formula  symmetry  case  theory  remark  density of states within about 0.2 eV of the Fermi level [states/eV per atom]
LaIr  P63/mmc  (10-10) surface, 7.7 Å film  DFT-PBEsol  -  0.463
monoclinic palladium bromide (PdBr3)  C2/m  2D slab, 1 layer  optB88-vdW  doubtful  1.903
rhombohedral bismuth sulfide (Bi3S4)  R-3m  2D slab, 2 layers  r²SCAN+D3(BJ)  -  0.319
La2O  P4/mmm  (110) surface, 10.2 Å film  DFT-PBEsol  -  1.026